crystal & symmetry & system & method & remark & result \\
\hline
ScAgGa & P-6m2 & - & OFR2 & - & reflectance at 589 nm 51.99 %; refractive index at 589 nm 2.165; extinction coefficient at 589 nm 2.832; refractive index at 193 nm 1.200; extinction coefficient at 193 nm 2.158 \\
In2Al4P5Sb & P3m1 & - & HSE06 hybrid DFT & - & theoretical smallest direct gap 1.344 eV \\
VPd6Au2 & C2/m & - & MACE-MPA-0 (machine-learned potential) & - & formation energy -0.14 eV/atom \\
alpha-Li3N & - & (0001) biaxial strain, ε = -1.2% & DFT (PBEsol) & - & hole mass (harmonic mean over directions) 1.348 m_e; energy relative to the unstrained cell 2.076 meV/atom; mean in-plane stress, positive in tension -2.052 GPa \\
LaAgF4 & P4/mmm & - & RPA@r²SCAN & doubtful: it includes the strain energy of another functional's geometry & formation energy -3.21 eV/atom \\
Ga3BN3As & Cm & at a pressure of 9 GPa & WC & - & density of states within about 0.2 eV of the Fermi level 0.107 states/eV per atom \\
LaYMn4Si4 & Cmmm & - & DFT (PBEsol) & - & formation energy -0.61 eV/atom \\
La3Li2Ga2 & C2/m & - & HSE06 hybrid DFT & - & formation energy -0.34 eV/atom \\
VPd2Cu & Fmmm & - & r2SCAN meta-GGA & - & formation energy -0.24 eV/atom \\
PbGe3C2 & P3m1 & - & CHGNet 0.3.0 (machine-learned potential) & doubtful: it relaxed to a cell whose proportions differ from the given one's by over 8% & volume 18.7 Å³/atom \\
post-aragonite CaCO3 & - & at a pressure of 2 GPa & rSCAN & doubtful & hole mass (harmonic mean over directions) 1.391 m_e \\
Cu2CoAl4 & P4/mmm & - & DFT-LDA & - & volume 13.2 Å³/atom \\
BaLaTi2N5 & P4/mmm & - & DFT (PBEsol) & - & density of states within about 0.2 eV of the Fermi level 0.606 states/eV per atom \\
L12 Pt3In & - & uniaxial [110] strain of +1.6%, laterally clamped & r2SCAN meta-GGA & - & mean distance to the nearest neighbour 2.842 Å; shortest distance from Pt to its first shell of neighbours 2.842 Å; longest distance from Pt to its first shell of neighbours 2.887 Å \\
LuCo & Cmcm & - & SCAN & doubtful: it includes the strain energy of another functional's geometry & formation energy -0.17 eV/atom \\
FeNi2Ge & Fm-3m & - & SevenNet-0 (machine-learned potential) & without LO-TO splitting & highest zone-center phonon 205 cm-1 \\
CdTiO3 & Pnma & [001] axis strained uniaxially by -1.6% & r2SCAN meta-GGA & - & onset of strong absorption (10 per μm) 3.043 eV; reflectance at 589 nm 21.46 %; refractive index at 589 nm 2.726; extinction coefficient at 589 nm 0.000; refractive index at 193 nm 1.841; extinction coefficient at 193 nm 1.134 \\
B4N3P & Amm2 & - & r2SCAN meta-GGA & - & formation energy -0.63 eV/atom \\
Mn3Bi & Cmcm & - & MACE-MPA-0 (machine-learned potential) & - & bulk modulus 47 GPa \\
CSe2 & Cmce & - & DD-r²SCANH & - & theoretical band gap 4.29 eV \\
Zr4ZnCdO & P-1 & - & HSE06 hybrid DFT & - & formation energy -0.89 eV/atom \\
Ta2Cr3C2N3 & P3m1 & (0001) biaxial strain, ε = -2.25% & r2SCAN meta-GGA & - & strain normal to the (0001) plane 0.982 % \\
Ag2HgGeS2Se2 & Fmm2 & - & HSE06 hybrid DFT & - & volume 25.0 Å³/atom \\
Ti2WRuN4 & P-6m2 & - & r2SCAN meta-GGA & - & volume 9.9 Å³/atom \\